Mg2V3O8 in No. 12, (001) in-plane biaxial strain of +3%, no out-of-plane cell relaxation
functional: MACE-MPA-0 (machine-learned potential)
E(ε) − E(0): 16.05 meV atom⁻¹
mean in-plane normal stress in the tension-positive convention: 7.208 GPa

Ba4PbSeI2 in No. 10, -1.5% equibiaxial strain in (001)
functional: PET-OMat-S+D3(BJ) (machine-learned potential)
E(ε) − E(0): 1.736 meV atom⁻¹
mean in-plane normal stress in the tension-positive convention: -0.446 GPa